DFT results

LDA run on tetragonal rubidium hafnium telluride Rb4HfTe4 [I-42m], P_Te defect, 1 in every 16 substituted finished: cell spin magnetic moment = 1 μB, maximum atom-resolved spin moment = 0.644 μB
MS1 run on rhombohedral sodium manganese tin bromide Na2MnSnBr6 [R3], Br_Sn⁰ defect, calculated in a cell of 40 atoms (remark: doubtful) finished: cell spin magnetic moment = 17 μB, maximum atom-resolved spin moment = 4.483 μB